[r²SCAN] In-Ga-Zn oxide (amorphous, 1:2:1 metal atomic ratio), O atom (bonded to 1 In, 2 Ga and 1 Zn; 3.37 Å from the defect) at an O vacancy holding one H (charge -1; as H on metal; the missing O was bonded to 2 In, 1 Ga and 1 Zn; nearest metals Zn at 1.9 Å, In at 2.3 Å, In at 2.3 Å, Ga at 2.5 Å and In at 3.4 Å) (remark: not checked against measurements; a learned potential made the glass; it may ionize in a larger cell; metals trap two of the electrons, and in HSE06 such forms are almost never as stable as charge +1; without the cell's charged background, about 0.2 eV higher per unit of positive charge; with the core hole its sign may differ): initial-state ΔBE(O 1s) vs. the O mean in the defect-free film = -0.15 eV, initial-state chemical shift of the O 1s XPS binding energy from the same atom's defect-free value = -0.24 eV
[r²SCAN] In-Ga-Zn oxide (amorphous, 1:3:6 metal atomic ratio), O atom (bonded to 1 Ga and 3 Zn; 3.22 Å from the defect) at an O vacancy with one H 2.9 Å away (charge -1; as H on metal; the missing O was bonded to 1 Ga and 3 Zn; the metals nearest to the vacant site are Zn at 1.7 Å, Ga at 1.7 Å, Zn at 1.7 Å, Zn at 2.6 Å and Zn at 2.9 Å) (remark: not checked against measurements; a learned potential made the glass; metals trap two of the electrons, and in HSE06 such forms are almost never as stable as charge +1; without the cell's charged background, about 0.2 eV higher per unit of positive charge; with the core hole its sign may differ): initial-state ΔBE(O 1s) vs. the O mean in the defect-free film = 0.63 eV, initial-state chemical shift of the O 1s XPS binding energy from the same atom's defect-free value = -0.05 eV
[r²SCAN] amorphous In-Zn oxide (In:Zn = 1:5), O atom (bonded to 2 In and 2 Zn; 3.30 Å from the defect) at an O vacancy holding two H (charge 0; as two H on metals; the missing O was bonded to 4 Zn; nearest metals Zn at 1.9 Å, Zn at 1.9 Å, Zn at 2.3 Å, Zn at 2.4 Å and Zn at 3.1 Å) (remark: not checked against measurements; a learned potential made the glass; with the core hole its sign may differ): initial-state ΔBE(O 1s) vs. the O mean in the defect-free film = 0.24 eV, initial-state chemical shift of the O 1s XPS binding energy from the same atom's defect-free value = -0.04 eV
[r²SCAN] In-Ga-Zn oxide (amorphous, 2:3:1 metal atomic ratio), O atom (bonded to 1 In, 1 Ga and 2 Zn; 3.81 Å from the defect) at an O vacancy (charge 0; the missing O was bonded to 1 In and 2 Ga; nearest metals In at 1.3 Å, Ga at 1.8 Å, Ga at 2.4 Å, In at 3.3 Å and Zn at 3.5 Å) (remark: not checked against measurements; a learned potential made the glass; with the core hole its sign may differ): initial-state ΔBE(O 1s) vs. the O mean in the defect-free film = 0.42 eV, initial-state chemical shift of the O 1s XPS binding energy from the same atom's defect-free value = 0.01 eV
[r²SCAN] low-density non-crystalline InGaZnO₄ (mass density 4.75 g/cm³), O atom (bonded to 2 In, 1 Ga and 1 Zn; 3.62 Å from the defect) at an O vacancy (charge +2; the missing O was bonded to 3 In and 1 Ga; nearest metals In at 2.0 Å, In at 2.2 Å, Ga at 2.4 Å, In at 2.8 Å and Zn at 3.6 Å) (remark: not checked against measurements; a learned potential made the glass; includes a lasting rearrangement of the glass; without the cell's charged background, about 0.2 eV higher per unit of positive charge; with the core hole its sign may differ): initial-state ΔBE(O 1s) vs. the O mean in the defect-free film = 0.80 eV, initial-state chemical shift of the O 1s XPS binding energy from the same atom's defect-free value = 0.27 eV
[r²SCAN] In₂O₃ in the amorphous state, O atom (bonded to 3 In; 3.96 Å from the defect) at interstitial H (charge -1; as H on metal; nearest metals In at 1.9 Å, In at 2.0 Å, In at 2.9 Å, In at 3.3 Å and In at 3.4 Å) (remark: not checked against measurements; a learned potential made the glass; the structure isn't a minimum in HSE06; usually not the lowest form at this charge; without the cell's charged background, about 0.2 eV higher per unit of positive charge; with the core hole its sign may differ): initial-state ΔBE(O 1s) vs. the O mean in the defect-free film = -0.34 eV, initial-state chemical shift of the O 1s XPS binding energy from the same atom's defect-free value = -0.13 eV
[r²SCAN] amorphous In-Zn oxide (In:Zn = 1:2), O atom (bonded to 1 In and 3 Zn; 3.37 Å from the defect) at an O vacancy (charge 0; the missing O was bonded to 1 In and 3 Zn; nearest metals Zn at 1.7 Å, In at 2.4 Å, Zn at 2.4 Å, Zn at 2.7 Å and Zn at 3.0 Å) (remark: not checked against measurements; a learned potential made the glass; with the core hole its sign may differ): initial-state ΔBE(O 1s) vs. the O mean in the defect-free film = 0.28 eV, initial-state chemical shift of the O 1s XPS binding energy from the same atom's defect-free value = 0.23 eV
[r²SCAN] In-Ga-Zn oxide (amorphous, 3:2:1 metal atomic ratio), O atom (bonded to 2 In and 1 Zn; to 2 In and 2 Zn without the defect; 1.91 Å from the defect) at an O vacancy (charge +2; the missing O was bonded to 2 In and 1 Ga; nearest metals Ga at 2.3 Å, In at 2.5 Å, In at 2.6 Å, Zn at 2.9 Å and In at 3.1 Å) (remark: not checked against measurements; a learned potential made the glass; without the cell's charged background, about 0.2 eV higher per unit of positive charge; with the core hole its sign may differ): initial-state ΔBE(O 1s) vs. the O mean in the defect-free film = -0.67 eV, initial-state chemical shift of the O 1s XPS binding energy from the same atom's defect-free value = -0.45 eV
[r²SCAN] amorphous In-Ga-Zn oxide (In:Ga:Zn = 2:1:2), O atom (bonded to 2 In and 1 Zn; to 2 In, 1 Ga and 1 Zn without the defect; 3.11 Å from the defect) at interstitial H (charge -1; as H on metal; nearest metals Ga at 1.6 Å, Ga at 1.9 Å, Zn at 3.1 Å, In at 3.1 Å and Ga at 3.4 Å) (remark: not checked against measurements; a learned potential made the glass; usually not the lowest form at this charge; includes a lasting rearrangement of the glass; without the cell's charged background, about 0.2 eV higher per unit of positive charge; with the core hole its sign may differ): initial-state ΔBE(O 1s) vs. the O mean in the defect-free film = -0.83 eV, initial-state chemical shift of the O 1s XPS binding energy from the same atom's defect-free value = -0.64 eV
[r²SCAN] amorphous In-Ga-Zn oxide (In:Ga:Zn = 3:1:1), O atom (neighbours In at 2.04 Å (which has 6 O), In at 2.10 Å (5 O), In at 2.10 Å (6 O); 2.81 Å from the defect) at an O vacancy holding one H (charge +1; as H on metal; the missing O was bonded to 2 In, 1 Ga and 1 Zn; nearest metals Ga at 1.7 Å, In at 2.2 Å, In at 2.3 Å, Zn at 2.7 Å and Ga at 3.2 Å) (remark: not checked against measurements; a learned potential made the glass; includes a lasting rearrangement of the glass; without the cell's charged background, about 0.2 eV higher per unit of positive charge; with the core hole its sign may differ): initial-state ΔBE(O 1s) vs. the O mean in the defect-free film = -0.64 eV, initial-state chemical shift of the O 1s XPS binding energy from the same atom's defect-free value = -0.31 eV
[r²SCAN] In-Ga-Zn oxide (amorphous, 4:2:3 metal atomic ratio), O atom (bonded to 3 In; 2.69 Å from the defect) at an O vacancy holding one H (charge -1; as H on metal; the missing O was bonded to 1 In, 1 Ga and 2 Zn; nearest metals Zn at 1.6 Å, Ga at 1.7 Å, Zn at 2.0 Å, In at 2.6 Å and Zn at 3.2 Å) (remark: not checked against measurements; a learned potential made the glass; it may ionize in a larger cell; metals trap two of the electrons, and in HSE06 such forms are almost never as stable as charge +1; without the cell's charged background, about 0.2 eV higher per unit of positive charge; with the core hole its sign may differ): initial-state ΔBE(O 1s) vs. the O mean in the defect-free film = 0.08 eV, initial-state chemical shift of the O 1s XPS binding energy from the same atom's defect-free value = -0.17 eV
[r²SCAN] In-Ga-Zn oxide (amorphous, 2:1:3 metal atomic ratio), O atom (bonded to 2 In and 2 Zn; 3.95 Å from the defect) at interstitial H (charge -1; as H on metal; nearest metals Zn at 1.6 Å, In at 1.9 Å, Zn at 2.4 Å, Zn at 2.5 Å and Ga at 2.9 Å) (remark: not checked against measurements; a learned potential made the glass; usually not the lowest form at this charge; without the cell's charged background, about 0.2 eV higher per unit of positive charge; with the core hole its sign may differ): initial-state ΔBE(O 1s) vs. the O mean in the defect-free film = 0.03 eV, initial-state chemical shift of the O 1s XPS binding energy from the same atom's defect-free value = -0.11 eV